Calculated properties

Within mBEEF, a neutral Bi-on-Ca antisite defect (Bi_Ca) (site 2 of 2) in BiSnCa₂O₆ (R3, no. 146) (30-atom simulation cell) is found to have a DOS near E_F (about ±0.4 eV) of 0.107 states/eV per atom. PbF₃ (Fm-3m, no. 225) was studied in PBEsol, where its atomic volume equals 22.6 Å^3/atom. Neutral N in an interstitial position (Nᵢ) in Mg₁₅Si (P-6m2, no. 187) (48-atom simulation cell) was studied in HSE06, where its DOS near E_F (about ±0.4 eV) equals 0.340 states/eV per atom. Within r²SCAN, a neutral missing C atom (v_C) (site 2 of 3) in ordered Ta₀.₂Nb₀.₈C (R-3m, no. 166) (40-atom simulation cell) is found to have an average outward displacement of the defect's nearest neighbors of 0.058 Å and a largest atomic shift in the host crystal of 0.058 Å. the (110) BiSrBS₄ surface (C2/m, no. 12) (slab thickness = 11.2 Å) was studied in r²SCAN+D3(BJ)-ATM+SOC, where its IP equals 5.65 eV. An atomically thin sheet of AuI (C2/m, no. 12) (N = 4 layers) was studied in MS0, where its IP equals 4.74 eV. A neutral missing Te atom (v_Te) in LaCsTe₂ (P6₃/mmc, no. 194) (32-atom simulation cell) was studied in r²SCAN+D4 (remark: doubtful: the moment doesn't fit the electron count, so bands are partly filled on this k-mesh), where its net μ_spin per cell equals 1.332 Bohr magnetons and its largest single-site spin moment (m_max) equals 0.109 Bohr magnetons. Within r²SCAN, Cu₂Pd₆Ge (P-62m, no. 189) is found to have a DOS near E_F (about ±0.4 eV) of 0.524 states/eV per atom.